First-principles data

At the r2SCAN+rVV10 level, Zr3SeS in Cmcm shows an atomic volume of 20.5 Å^3/atom.
According to LDA, Hf2Zr2Se3S2Te3 in Pm has an atomic volume of 25.0 Å^3/atom.
According to HSE06+D3(BJ), orthorhombic CCl2F2 in Fdd2, orthorhombic (at p = 6 GPa) has an atomic volume of 15.0 Å^3/atom.
At the PET-OMAD-S (machine-learned potential) level, rhombohedral MgLaAg2 in R-3m, rhombohedral shows an atomic volume of 23.7 Å^3/atom.